First-principles data

| Formula | Symmetry | Method | Volume [Å³ per atom] |
|---|---|---|---|
| NiBi3 | Pnma | revTPSS | 25.6 |